Ga2HfTi (P4/mmm, #123) / optB88-vdW / energy of formation -0.45 eV/atom
C<sub>3</sub>N<sub>2</sub>Ti<sub>6</sub> (C2/m) / PET-OMAD-S (machine-learned potential) / energy of formation -1.36 eV/atom
lithium potassium bismuth chloride LiK<sub>2</sub>BiCl<sub>6</sub> (R3) / PBEsol / energy of formation -1.61 eV/atom
NbIrAl2 (P4/mmm) / PBEsol / energy of formation -0.63 eV/atom